tetragonal CaZn2Al2 in P4/nmm, No. 129 | DFT (r2SCAN) | colour parameter L* 80 | color coordinate a* -3 | CIELAB yellow-blue coordinate b* 2 | CIE 1976 a,b chroma 3
orthorhombic Ca4Au in Fdd2, No. 43 | DFT (r2SCAN) | colour parameter L* 88 | color coordinate a* 2 | CIELAB yellow-blue coordinate b* 4 | CIE 1976 a,b chroma 4
orthorhombic Zr3BBi in Cmcm, No. 63 | DFT (r2SCAN) | colour parameter L* 74 | color coordinate a* 3 | CIELAB yellow-blue coordinate b* 2 | CIE 1976 a,b chroma 4
tetragonal LaPdGa3 in I4mm, No. 107 | DFT (r2SCAN) | colour parameter L* 80 | color coordinate a* 0.00 | CIELAB yellow-blue coordinate b* 6 | CIE 1976 a,b chroma 6
tetragonal BiO2 (dibismuth tetroxide) in I4/m, No. 87 | DFT (r2SCAN) | colour parameter L* 43 | color coordinate a* -4 | CIELAB yellow-blue coordinate b* 1 | CIE 1976 a,b chroma 4
orthorhombic Sc4SnGeC in Cmcm, No. 63 | DFT (r2SCAN) | colour parameter L* 75 | color coordinate a* 0.00 | CIELAB yellow-blue coordinate b* 6 | CIE 1976 a,b chroma 6
monoclinic HfZnGa in C2/m, No. 12 | DFT (r2SCAN) | colour parameter L* 75 | color coordinate a* 0.00 | CIELAB yellow-blue coordinate b* 0.00 | CIE 1976 a,b chroma 0.00
triclinic WMo2 in P-1, No. 2 | DFT (r2SCAN) | colour parameter L* 81 | color coordinate a* 1 | CIELAB yellow-blue coordinate b* 0.00 | CIE 1976 a,b chroma 1
monoclinic CaLaAu2 in P2_1/m, No. 11 | DFT (r2SCAN) | colour parameter L* 78 | color coordinate a* -1 | CIELAB yellow-blue coordinate b* 25 | CIE 1976 a,b chroma 25
orthorhombic BaNiAs in Pnma, No. 62 | r2SCAN+rVV10 | colour parameter L* 67 | color coordinate a* 3 | CIELAB yellow-blue coordinate b* 6 | CIE 1976 a,b chroma 6
tetragonal LaAu2Zn6 in P4/mmm, No. 123 | DFT (r2SCAN) | colour parameter L* 87 | color coordinate a* -5 | CIELAB yellow-blue coordinate b* 2 | CIE 1976 a,b chroma 5
orthorhombic HoGa in Cmcm, No. 63 | DFT (r2SCAN) | colour parameter L* 73 | color coordinate a* -1 | CIELAB yellow-blue coordinate b* 7 | CIE 1976 a,b chroma 7